First-principles data

Compound	Symmetry	Case	Theory	Remark	Highest-frequency Γ mode without LO–TO splitting [cm-1]
intermetallic Ca2La4CoNi3	Cm	-1% isotropic strain within the (001) plane	r²SCAN	without LO-TO splitting	174